First-principles data

* orthorhombic In<sub>3</sub>GaAl<sub>2</sub>P<sub>6</sub> (space group C222): HSE06 calculated band gap 2.28 eV
* Ba2IrO4 (space group I4/mmm), Sc substituting for Ir, 1 in 5: MS-B86bl density of states within about 0.4 eV of the Fermi level 0.399 states/eV per atom
* KFeAgF6 (space group C2), (100) surface, 11.8 Å film: HSE06 mean distance to the nearest neighbour 2.002 Å, distance between the film's outermost nuclei 10.65 Å, shortest distance between two atoms 1.810 Å
* ZnAlSbTe (space group R3m), (11-20) surface, 8.7 Å film: LDA (remark: doubtful: it includes the strain energy of another functional's geometry) surface energy 0.60 J/m2